Calculated properties

The (001) surface of Mo4PdAuN2 (P2/m) was studied in r2SCAN, where its electron work function equals 4.96 eV. tetragonal Ca₂YAgTe₄ (I4/mmm) was studied in r²SCAN+rVV10, where its shear elastic modulus equals 24 GPa and its E-modulus equals 62 GPa. tetragonal BaCu₂O₂ (I4₁/amd) was studied in HSE06, where its calculated smallest direct gap equals 2.61 eV, its calculated fundamental gap including spin–orbit effects equals 2.57 eV, its ρ_calc equals 5.92 g/cc and its energy relative to competing phases equals -51 meV/atom. Within r2SCAN, the (112) surface of CsAg7Bi8F32 (Imm2) is found to have an E_surf of 0.30 J/m². orthorhombic Sr₂Bi₂O₅ (Pnma) was studied in HSE06, where its calculated E_g equals 3.20 eV. orthorhombic Cs₂NdTbTe₄ (Pmma) was studied in r2SCAN, where its shear elastic modulus equals 16 GPa and its E-modulus equals 41 GPa. Within r²SCAN+rVV10, hexagonal Au (P6₃/mmc) is found to have a shear elastic modulus of 22 GPa and an E-modulus of 64 GPa. Experimentally, Au (Fm-3m) has a shear modulus of 28 GPa (hard). Experimentally, Au (fcc, Fm-3m) has a Young's modulus of 80 GPa (298 K). Within r²SCAN, against HSE06's band edges, substitutional K on the Ba site in hexagonal BaO (P6₃/mmc) is found to have an acceptor ionisation energy (E_A − E_V) of 0.49 eV and a deepest defect level measured from the nearest band edge of 0.49 eV.